compound, case, functional, remark, minimum energy thermochemically required for the reaction at 0 K [eV]
formation of the SnClBr⁺/Br⁻ ion pair in electron collisions with free SnClBr₂ molecules, -, CCSD(T)//ωB97X-D3(BJ), not checked against measurements, 7.80
formation of the ReS₂⁺/S⁻ ion pair in electron collisions with free ReS₃ molecules, -, r2SCAN-D4//ωB97X-D3(BJ), not checked against measurements; a ground state's spin is unsure, 11.41
formation of a rearranged CHF₂CF₂CH₂⁺ ion via e⁻ + CHF₂CF₂CH₂F → CHF₂CF₂CH₂⁺ + F + 2e⁻ in the gas phase, "parent molecule: 1,1,2,2,3-pentafluoropropane", ωB97M-V//ωB97X-D3(BJ), -, 12.54
the gas-phase dissociative electron attachment e⁻ + CFClI → CFI + Cl⁻, -, B2GP-PLYP-D3(BJ)//ωB97X-D3(BJ), not checked against measurements, -0.76
gas-phase electron-impact dissociative ionization WO(NH₂)₂ + e⁻ → NH₂⁺ + WO(NH₂) + 2e⁻, -, ωB97M-V//ωB97X-D3(BJ), not checked against measurements, 15.76
the gas-phase dissociative ionization e⁻ + Bi(NH2) → Bi + NH2⁺ + 2 e⁻, -, CCSD(T)//ωB97X-D3(BJ), not checked against measurements, 13.05
gas-phase dissociative electron attachment e⁻ + Mn(EtCp)2 → Mn(EtCp) + EtCp⁻, -, B2GP-PLYP-D3(BJ)//ωB97X-D3(BJ), not checked against measurements; a ground state's spin is unsure, 1.16
dissociative electron attachment to gas-phase SOBr₂ yielding SOBr⁻ + Br, -, CCSD(T)//ωB97X-D3(BJ), not checked against measurements; a ground state's spin is unsure, -0.49
the gas-phase dissociative ionization e⁻ + Htfac → tfac⁺ (rearranged) + H + 2 e⁻, "parent molecule: trifluoroacetylacetone (enol), tfac: the neutral radical of the trifluoroacetylacetonato ligand", B2GP-PLYP-D3(BJ)//ωB97X-D3(BJ), this method's mean absolute error is over its lab check's limit, 12.94
O⁺ + Pb + 2e⁻ channel in the electron ionization of gas-phase PbO, -, PBE0-D3(BJ)//ωB97X-D3(BJ), not checked against measurements; an atom's spin-orbit lowering may be too small, 17.66
the gas-phase dissociative ionization e⁻ + Co(EtCp) → Co + EtCp⁺ + 2 e⁻, -, r2SCAN-D4//ωB97X-D3(BJ), not checked against measurements; a ground state's spin is unsure, 10.50
gas-phase dissociative ionization e⁻ + GeMe3(OCH2CF3) → GeMe3 + OCH2CF3⁺ (rearranged) + 2 e⁻, -, PBE0-D3(BJ)//ωB97X-D3(BJ), not checked against measurements, 11.92
formation of the PI⁺/O⁻ ion pair in electron collisions with free POI molecules, -, PBE0-D3(BJ)//ωB97X-D3(BJ), not checked against measurements, 13.39
gas-phase dissociative ionization e⁻ + AlH3(NCMe) → AlH2(NCMe) + H⁺ + 2 e⁻, NCMe: acetonitrile, ωB97M-V//ωB97X-D3(BJ), not checked against measurements, 16.86
gas-phase electron-impact dissociative ionization CF₃SO₃H + e⁻ → OH⁺ + CF₃SO₂ + 2e⁻, parent molecule: trifluoromethanesulfonic acid, r2SCAN-D4//ωB97X-D3(BJ), not checked against measurements, 16.50
the gas-phase dissociative electron attachment e⁻ + TeH(NHMe) → TeH + NHMe⁻, -, r2SCAN-D4//ωB97X-D3(BJ), not checked against measurements, 1.44
the gas-phase dissociative electron attachment e⁻ + SnCl(OH)2 → SnCl(OH)⁻ + OH, -, CCSD(T)//ωB97X-D3(BJ), not checked against measurements, 0.71
gas-phase dissociative ionization e⁻ + SiHMe(OEt)2 → SiMe(OEt)2 + H⁺ + 2 e⁻, -, r2SCAN-D4//ωB97X-D3(BJ), not checked against measurements, 17.44
gas-phase dissociative electron attachment e⁻ + SiMe2F(NHSiMe3) → SiMe2(NHSiMe3) + F⁻, -, r2SCAN-D4//ωB97X-D3(BJ), not checked against measurements, 3.49
gas-phase dissociative electron attachment e⁻ + SiCl2(OiPr) → SiCl2⁻ + OiPr, -, CCSD(T)//ωB97X-D3(BJ), not checked against measurements, 2.01
the gas-phase dissociative ionization e⁻ + SeMe(NHMe) → Se(NHMe) + CH3⁺ + 2 e⁻, -, r2SCAN-D4//ωB97X-D3(BJ), not checked against measurements, 12.19
gas-phase dissociative ionization e⁻ + PMe → P⁺ + CH3 + 2 e⁻, -, PBE0-D3(BJ)//ωB97X-D3(BJ), not checked against measurements, 13.33
"NH₂⁻ formation from gaseous WF₂(NH₂) by electron-induced ion-pair dissociation, leaving WF₂⁺", -, PBE0-D3(BJ)//ωB97X-D3(BJ), not checked against measurements; a ground state's spin is unsure, 11.73
In⁻ formation from gaseous In(CF₃) by electron attachment with loss of neutral CF₃, -, PBE0-D3(BJ)//ωB97X-D3(BJ), not checked against measurements; an atom's spin-orbit lowering may be too small, 1.92
the gas-phase dissociative ionization e⁻ + SiH2I2 → SiHI2 + H⁺ + 2 e⁻, -, r2SCAN-D4//ωB97X-D3(BJ), not checked against measurements, 17.07
gas-phase dissociative electron attachment e⁻ + dmap → (CH3)2NCH2CHCH3⁻ + O, parent molecule: 1-dimethylamino-2-propoxyl radical, r2SCAN-D4//ωB97X-D3(BJ), not checked against measurements, 4.25
"NH₂⁻ formation from gaseous GeH(NH₂)₃ by electron-induced ion-pair dissociation, leaving GeH(NH₂)₂⁺", -, B2GP-PLYP-D3(BJ)//ωB97X-D3(BJ), not checked against measurements, 9.28
the gas-phase ion-pair formation e⁻ + Mo(CO)3(NH3) → Mo(CO)2(NH3)⁻ + CO⁺ + e⁻, -, r2SCAN-D4//ωB97X-D3(BJ), not checked against measurements, 15.90
formation of the BeI⁺/I⁻ ion pair in electron collisions with free BeI₂ molecules, -, r2SCAN-D4//ωB97X-D3(BJ), not checked against measurements, 9.25
the gas-phase dissociative ionization e⁻ + InMe2(SiCl3) → InMe2 + SiCl3⁺ + 2 e⁻, -, ωB97M-V//ωB97X-D3(BJ), not checked against measurements, 10.62
the gas-phase ion-pair formation e⁻ + 4-NCC6H4NH2 → C6H6N⁺ (SMILES Nc1cc[c]cc1) + CN⁻ + e⁻, parent molecule: 4-aminobenzonitrile, B2GP-PLYP-D3(BJ)//ωB97X-D3(BJ), not checked against measurements, 9.79
gas-phase dissociative electron attachment e⁻ + Si(NMe2)2(OH) → Si(NMe2)2 + OH⁻, -, PBE0-D3(BJ)//ωB97X-D3(BJ), not checked against measurements, 1.90